Computed values

compound & space group & method & remark & energy of mixing from Cs2TaCl6 and Tl2TaCl6 in the P-3m1 structure [meV/atom] \\
\hline
CsTlTaCl6 & P3m1 & DFT (LDA) & doubtful: the cell and its end members may not have kept one structure & 3.785 \\